Formula	Symmetry	Case	Functional	Remark	Result	experiment
VN	P63/mmc	-	MS2	-	density of states within about 0.2 eV of the Fermi level 0.432 states/eV per atom; mean Fermi velocity 2.679 10⁵ m/s; energy relative to the rocksalt structure -100.0 meV/atom	-
VPtS4	P2/m	6 GPa	GGA-PBEsol	-	density of states within about 0.2 eV of the Fermi level 0.428 states/eV per atom; spin polarisation near the Fermi level 68.86 %; largest spin moment on one atom 1.087 μB	-
In2NP	P3m1	-	SCAN	-	density of states within about 0.2 eV of the Fermi level 0.099 states/eV per atom	-
Mn3GaN	Pm-3m	-	RPBE	-	density of states within about 0.2 eV of the Fermi level 0.789 states/eV per atom; spin polarisation near the Fermi level -28.17 %; largest spin moment on one atom 1.020 μB	ordered moment 2.34 μB (cubic, for Mn, 4.2 K)
CdCrO2	P2_1/m	-	GGA-PBE	-	density of states within about 0.2 eV of the Fermi level 0.348 states/eV per atom; spin polarisation near the Fermi level 64.60 %; largest spin moment on one atom 3.325 μB	-
ZrMoS4	P-6m2	+1.5% axial strain along [11-20] at fixed cross-section	RPBE	doubtful	density of states within about 0.2 eV of the Fermi level 0.172 states/eV per atom	-
SiGe	I-4m2	-	PBEsol+SOC	-	density of states within about 0.2 eV of the Fermi level 0.359 states/eV per atom	-
RbIn3Se2	P6/mmm	-	GGA-PBE	-	density of states within about 0.2 eV of the Fermi level 0.352 states/eV per atom	-
SrCu2Ga	R-3m	uniaxially strained by +0.5% along [0001]	r²SCAN	-	density of states within about 0.2 eV of the Fermi level 0.446 states/eV per atom; mean Fermi velocity 6.597 10⁵ m/s; energy relative to the unstrained cell 0.122 meV/atom; uniaxial stress, positive in tension 0.504 GPa	-
Ni2CuAl3	Pm	+1.5% (100) biaxial strain	SCAN	-	density of states within about 0.2 eV of the Fermi level 0.389 states/eV per atom	-
Pb2Si3C4Ge	P3m1	-	LDA	-	density of states within about 0.2 eV of the Fermi level 0.155 states/eV per atom	-
rock-salt ScBi	Fm-3m	-	GGA-PBEsol	-	density of states within about 0.2 eV of the Fermi level 0.202 states/eV per atom; mean Fermi velocity 6.072 10⁵ m/s	-